Calculated properties

Calculations on a vacancy–sulfur defect pair (VGa–SN) in GaN (charge -1, spin 1/2, about C1 symmetry, nucleus: Ga with 4 N at 1.93 to 1.95 Å, 1.93 Å from the atom with the most spin) with DD-PBE0 on HSE06 geometries (remark: the isotropic part lacks core polarization) yield an A_iso(⁶⁹Ga) of -99.8 MHz and a Ga-69 dipolar hyperfine constant A_dip (A∥ = A_iso + 2A_dip) of 1.03 MHz.